crystal; space group; functional; reflectivity (450 nm) [%]; reflectivity (550 nm) [%]; reflectivity (633 nm) [%]; reflectivity (650 nm) [%]
orthorhombic RhZr2Si; No. 26; r²SCAN; 52; 57; 58; 58
orthorhombic Pt3Co2Fe2; No. 65; r²SCAN; 62; 63; 63; 63
tetragonal Os3Pu5; No. 140; r²SCAN; 56; 58; 59; 60
tetragonal Mn2Hf3Mg; No. 123; r²SCAN; 52; 54; 55; 55
Fe3Co4Ga; P4/mmm; r²SCAN; 53; 58; 60; 60
cubic RuNiMnSi; No. 216; r²SCAN; 45; 50; 50; 49
orthorhombic Zr4HfSc3; No. 25; r²SCAN; 56; 55; 54; 54
hexagonal AlZn3Sc2; No. 194; r²SCAN; 44; 55; 57; 57
ScTiCo4; F-43m; r²SCAN; 59; 58; 62; 62
tetragonal AgIrMg5; No. 123; r²SCAN; 57; 63; 71; 72
Sr2Ca2Zn3Si5; P-6m2; r²SCAN; 42; 47; 47; 47
tetragonal In2Ir2Co2MnTi; No. 115; r²SCAN; 55; 54; 53; 53
tetragonal ZnRh5Mg2P2; No. 127; r²SCAN; 48; 52; 55; 55
tetragonal RuCoYB2; No. 119; r²SCAN; 39; 42; 45; 46
V4Rh4Ir5; I4/m; r²SCAN; 69; 69; 69; 69
orthorhombic Rh2LaB2; No. 70; r²SCAN; 47; 45; 40; 40
orthorhombic Ca2LiGe3; No. 58; r²SCAN; 41; 40; 39; 39
Mg6NiCu; Amm2; r²SCAN; 77; 76; 77; 77
Ti2VMo3; Cmmm; r²SCAN; 56; 58; 56; 56
cubic RhMnZr2; No. 225; r²SCAN; 46; 51; 63; 64
monoclinic Ga5Au2Sr; No. 12; r²SCAN; 67; 68; 67; 67
rhombohedral Y3La4CaSe8; No. 166; r²SCAN+rVV10; 10; 30; 39; 44
cubic AgCuMgSc; No. 216; r²SCAN; 40; 49; 55; 59
tetragonal InZn2Ni3; No. 123; r²SCAN; 32; 48; 59; 60